First-principles data

wurtzite GaN (P63mc, No. 186), defect pair of the nitrogen vacancy and gallium-site tin, charge +1, spin 1/2, about C1 symmetry, nucleus: Ga with 4 N at 1.94 to 1.96 Å, 5.18 Å from the atom with the most spin | DD-PBE0 on HSE06 geometries | quadrupole coupling eQVzz/h of ⁶⁹Ga: 7.88 MHz | net spin on the atom (in its Voronoi cell): 0.008 electrons